DFT results

compound  space group  functional  DOS at the Fermi level (SOC included) [per eV per atom]
Pd2ZrTe4  Cmcm  DFT (r2SCAN)  0.29
AgZnSb  Aem2  DFT (r2SCAN)  0.06
Au4In3Sb3  P3m1  DFT (r2SCAN)  0.33
Hf2MoRu  P4/mmm  DFT (r2SCAN)  0.92
Sr4Ag3Bi8  P-4m2  r2SCAN+rVV10  0.57
CeIrAl4Si2  P4/mmm  DFT (r2SCAN)  0.30
NiMnTe  F-43m  DFT (r2SCAN)  0.02
CoPa2ZrS5  Cmc21  DFT (r2SCAN)  0.47
Pu2C3-type Yb2C3  -  DFT (r2SCAN)  0.76
MnHf8Te6  Pmmn  r2SCAN+rVV10  0.46
SnGe2Te4  C2/m  r2SCAN+rVV10  0.38
Ba2PtBi2  C2/m  r2SCAN+rVV10  0.58